DFT results

An O atom (bonded to C, and to Rh of the surface; accepting an H bond from O) of intact adsorbed hexafluoroacetylacetone (enol) on bare Rh(111) (coverage 1.01 per nm²) was studied in PBEsol ΔSCF on r2SCAN+rVV10 geometries (remark: not checked against measurements), where its core-level O 1s binding-energy shift (relative to O bonded to C in gaseous Hhfac, after adding the adsorbate-free surface's work function) equals -3.08 eV. Within r²SCAN, an O atom (bonded to 4 Zn; 2.70 Å from the defect) at interstitial H (charge -1; as H on metal; nearest metals Zn at 1.7 Å, In at 2.1 Å, Zn at 2.3 Å, Ga at 2.6 Å and In at 3.2 Å) in a-In–Ga–Zn–O with cation ratio In:Ga:Zn = 1:1:2 (remark: not checked against measurements; a learned potential made the glass; usually not the lowest form at this charge; without the cell's charged background, about 0.2 eV higher per unit of positive charge; with the core hole its sign may differ) is found to have an initial-state contribution to the O 1s binding energy shift from the average over O atoms in the defect-free film of -0.17 eV and an initial-state oxygen 1s core-electron binding energy minus that of the same atom without the defect of -0.17 eV.